r2SCAN meta-GGA predicts that As3P2SbY6 (C2/m, No. 12) has an average bond length from Y to its 6 closest atoms of 2.923 Å.

r2SCAN meta-GGA gives C2N2S4Sc3Y5 (Cm, No. 8) an average bond length from Y to its 6 closest atoms of 2.594 Å and an average bond length from Sc to its 6 closest atoms of 2.568 Å.

HSE06 hybrid DFT gives AlN3Y2 (C2/m, No. 12) an average bond length from Y to its 6 closest atoms of 2.386 Å.

r2SCAN meta-GGA predicts that LaMn4Sn4Y2 (Immm, No. 71) has an average bond length from Y to its 6 closest atoms of 3.254 Å.

r2SCAN meta-GGA predicts that Y2Ge2O7 (C2/m) has an average bond length from Y to its 6 closest atoms of 2.274 Å.

r2SCAN meta-GGA predicts that S2ScSe3SiY5 (Cm, No. 8) has an average bond length from Y to its 6 closest atoms of 2.846 Å and an average bond length from Sc to its 6 closest atoms of 2.782 Å.

r2SCAN meta-GGA predicts that La2YMn4Sn4 (Immm) (remark: not the ground state) has an average bond length from Y to its 6 closest atoms of 3.224 Å.

HSE06 hybrid DFT gives YGa4ScN6 (C2/m) an average bond length from Y to its 6 closest atoms of 2.303 Å and an average bond length from Ga to its 6 closest atoms of 2.172 Å.

r2SCAN meta-GGA gives CaLuO4Y (Cmc21, No. 36) an average bond length from Y to its 6 closest atoms of 2.285 Å.

r2SCAN meta-GGA predicts that C3Hf4LuN3Y (P2/m, No. 10) has an average bond length from Y to its 6 closest atoms of 2.431 Å and an average bond length from Lu to its 6 closest atoms of 2.422 Å.

r2SCAN meta-GGA gives La3Si4Y (Amm2, No. 38) an average bond length from Y to its 6 closest atoms of 3.088 Å.